* Fr$_{2}$Ni$_{3}$S$_{4}$ (Fmmm): r2SCAN+rVV10 m$_{h}$* (∥ a) 2.3 m0, hole eff. mass (b direction) 2.3 m0
* RbYP$_{4}$O$_{12}$ (P2$_{1}$/c): DFT-r2SCAN hole effective mass at 6° from the a axis 22 m0, hole eff. mass (b direction) 36 m0
* Li$_{3}$GaAl$_{2}$O$_{6}$ (C2/m): DFT-r2SCAN effective mass of holes at an angle of 6° to [101] 0.85 m0, hole eff. mass (b direction) 2.4 m0, effective mass of holes at an angle of 7° to [10$\bar{1}$] 3.7 m0
* YPtF$_{7}$ (P2$_{1}$/c): DFT-r2SCAN effective mass of holes at 11° to the bc-plane normal 5.2 m0, hole eff. mass (b direction) 10 m0, m$_{h}$* (11° from c) 14 m0
* KCuPu$_{2}$Te$_{4}$ (Cmcm): r2SCAN+rVV10 m$_{h}$* (∥ c) 0.68 m0, m$_{h}$* (∥ a) 1.0 m0, hole eff. mass (b direction) 1.2 m0
* (NH4)2Mg3(HPO4)4·8H2O (P-1): r2SCAN+rVV10 effective mass of holes at an angle of 13° to [11$\bar{1}$] 15 m0, effective mass of holes at an angle of 10° to [111] 27 m0
* C$_{23}$H$_{16}$S (P$\bar{1}$): r2SCAN+rVV10 hole effective mass at 3° from the a axis 3.3 m0, hole effective mass m$_{h}$* at 6° from the (001) normal 24 m0
* BaCaBiH (P4/nmm): r2SCAN+rVV10 hole effective mass in the ab plane 1.0 m0, m$_{h}$* (∥ c) 3.0 m0
* CaSbF$_{5}$ (P2$_{1}$/c): DFT-r2SCAN m$_{h}$* (2° from c) 2.1 m0, hole eff. mass (b direction) 2.5 m0, effective mass of holes at 2° to the bc-plane normal 20 m0
* beta-nickel(II) hydroxide: r2SCAN+U+rVV10 hole effective mass in the ab plane 1.9 m0
* Li$_{4}$MnSn$_{2}$Se$_{7}$ (Cc): r2SCAN+rVV10 hole eff. mass (b direction) 2.0 m0, effective mass of holes at 15° to the bc-plane normal 2.6 m0, m$_{h}$* (15° from c) 6.0 m0
* Y2BiNpO8 (Cmmm): DFT-r2SCAN m$_{h}$* (∥ a) 0.53 m0, m$_{h}$* (∥ c) 3.4 m0, hole eff. mass (b direction) 36 m0